r2SCAN + dilute-defect thermodynamics predicts that Ti5Si3 [P63/mcm] (0.2 at.% excess Si) (remark: this method missed its lab check on diffusion in compounds; uses lower magnetic states in which it wasn't relaxed) has an effective activation energy at 300 °C of diffusion by the Ti antisite-vacancy pair, formation plus migration (along c) of 9.94 eV, an effective activation energy at 300 °C of diffusion by the divacancy, formation plus migration (along c) of 6.14 eV, an effective activation energy at 300 °C of diffusion by the Si interstitial, formation plus migration (along c) of 2.52 eV and an effective activation energy at 300 °C of diffusion by the Ti interstitial, formation plus migration (along c) of 4.28 eV.